{"compound": "monoclinic Ti8Co6PdPt", "space_group": "No. 10", "method": "r²SCAN", "bulk modulus [GPa]": 164}
{"compound": "TaWRuNi5", "space_group": "Amm2", "method": "MACE-MPA-0 (machine-learned potential)", "bulk modulus [GPa]": 222}
{"compound": "tetragonal PrRhSi", "space_group": "No. 129", "method": "PET-OMat-S (machine-learned potential)", "bulk modulus [GPa]": 55}
{"compound": "tetragonal Ti2CoAl5", "space_group": "No. 123", "method": "GGA-PBEsol", "bulk modulus [GPa]": 125}